HLE17 predicts that SrAgPO4 in I-4 (remark: doubtful) has a hole mass (harmonic mean over directions) of 8.639 m_e.